Calculated properties

Task: estimate the PBEsol result for ZnMnPbF6 [P312, #149] (remark: doubtful).
Answer: mh* (harmonic average over directions) 5.092 mₑ

Q: What does vdW-DF-C09 give for Zn4CdMgTe6 [Cm, #8]?
A: The mh* (harmonic average over directions) is 0.256 mₑ.

Q: What does r2SCAN give for NbCu3Se3Te [R3m, #160]?
A: The mh* (harmonic average over directions) is 0.542 mₑ and the median of the optical transition energies is 4.093 eV.

Task: estimate the MS1 result for Pb2Mg2SSe3 [P3m1, #156].
Answer: mh* (harmonic average over directions) 1.107 mₑ